1. monoclinic HfO$_{2}$, interstitial oxygen complexed with a tungsten atom occupying a hafnium lattice site, charge -1, spin 1/2, about C1 symmetry, nucleus: Hf with 8 O at 2.06 to 2.44 Å, 3.4 Å from the atom with the most spin: HSE06 net spin on the atom (in its Voronoi cell) 0.004 electrons, net s spin on the atom (in its PAW sphere) 0.001 electrons, net d spin on the atom (in its PAW sphere) 0.003 electrons
2. 4H-SiC [P63mc], Ca on Si's site, 4H polytype, charge -1, spin 1/2, on the quasi-cubic site of Si, about Cs symmetry, nucleus: Si with 4 C at 1.86 to 1.90 Å, 1.86 Å from the atom with the most spin, mean of 3 alike: DD-PBE0 on HSE06 geometries net spin on the atom (in its Voronoi cell) 0.004 electrons